{"formula": "hexagonal Cs₃Bi (tricesium bismuthide)", "sg": "#194", "case": "spin-unpolarized", "xc": "DFT-r2SCAN", "calculated band-gap energy [eV]": 0.14, "experiment": "Cs3Bi (phase not stated): band gap = 0.55 eV"}
{"formula": "orthorhombic NbCoRu₂", "sg": "#38", "xc": "DFT-r2SCAN", "theoretical density [g cm⁻³]": 10.56, "energy relative to competing phases [meV per atom]": 112, "cohesive energy (E_coh) [eV per atom]": 6.02, "DOS at the Fermi level [per eV per atom]": 1.12}